Simulation summary

cleavage of the Zr–O bond of Zr(OH)3–OSi(OH)3, a molecular model of zirconium silicate, by H2O2 in aqueous solution with retention of the O–O linkage, 3 further explicit waters, etchant at 1 mol/L, a path on which the metal first binds the new group; ωB97M-V/SMD//B3LYP-D4 (remark: this method missed its lab check; the change with temperature is unreliable; the metal has fewer neighbors than in many solids, so may react far more easily than its film; the metal may hold too few waters; ωB97M-V's barriers on metals are below measured ones; forms with a further bridge, which can be much lower, were left out); Gibbs energy barrier at 80 °C (largest rise from the reactants or any minimum reached first): 58.4 kJ/mol; log10 of the Eyring rate per bond in s⁻¹ (80 °C, 1 mol/L of etchant): 4.2
reaction MoO2(OH)-OMoO2OH + HO2⁻ (aq, Mo-O cleavage, anion O-O bond kept, MoO3 cluster model), 3 further explicit waters, etchant at 1 mol/L, a path on which the metal first binds the new group; ωB97M-V/SMD//B3LYP-D4 (remark: this method missed its lab check; the change with temperature is unreliable; the metal has fewer neighbors than in many solids, so may react far more easily than its film; the metal may hold too few waters; ωB97M-V's barriers on metals are below measured ones; forms with a further bridge, which can be much lower, were left out); Gibbs energy barrier at 80 °C (largest rise from the reactants or any minimum reached first): 50.5 kJ/mol; log10 of the Eyring rate per bond in s⁻¹ (80 °C, 1 mol/L of etchant): 5.4
hydrolytic cleavage of the tungsten–oxygen bond of the WO3 model compound WO2(OH)-OWO2OH by H3O⁺ in aqueous acid, 1 further explicit water, etchant at 1 mol/L, hydrolysis; ωB97M-V/SMD//B3LYP-D4 (remark: this method missed its lab check; the change with temperature is unreliable; rough, as its top isn't a saddle; the metal has fewer neighbors than in many solids, so may react far more easily than its film; the metal may hold too few waters; with so few waters the barrier may be far off; ωB97M-V's barriers on metals are below measured ones; forms with a further bridge, which can be much lower, were left out); Gibbs energy barrier at 80 °C (largest rise from the reactants or any minimum reached first): 52.9 kJ/mol; log10 of the Eyring rate per bond in s⁻¹ (80 °C, 1 mol/L of etchant): 5.0; Gibbs energy barrier at 160 °C (largest rise from the reactants or any minimum reached first): 67.3 kJ/mol; log10 of the Eyring rate per bond in s⁻¹ (160 °C, 1 mol/L of etchant): 4.8
aqueous reaction of H3PO4 with [In(OH)3-NH2]⁻, a cluster representing InN in base, to break the In-N bond, 3 further explicit waters, etchant at 1 mol/L, a path on which the metal first binds the new group; ωB97M-V/SMD//B3LYP-D4 (remark: this method missed its lab check; the change with temperature is unreliable; the metal has fewer neighbors than in many solids, so may react far more easily than its film; the metal may hold too few waters; ωB97M-V's barriers on metals are below measured ones); Gibbs energy barrier at 80 °C (largest rise from the reactants or any minimum reached first, even off the path): 50.6 kJ/mol; Gibbs energy barrier at 160 °C (largest rise from the reactants or any minimum reached first, even off the path): 51.2 kJ/mol